Simulation summary

Hf(CH3)Cp adsorbed on Hf/N-terminated HfN(100) by rev-vdW-DF2 (remark: the program warned about an electronic state) -> shortest bond from adsorbate Hf to surface N 2.11 Å, shortest bond from adsorbate Hf to surface Hf 3.09 Å, shortest bond from adsorbate C to surface Hf 2.51 Å, longest Hf-C bond length within the adsorbate 2.55 Å, longest C-C bond length within the adsorbate 1.44 Å
HfCl4 adsorbed on θ-TaN(0001) terminated by a complete layer of NH at the sites of the next N, undissociated, 1.12 molecules/nm² by vdW-DF2 (remark: an idealized termination) -> shortest bond from adsorbate Hf to surface N 2.38 Å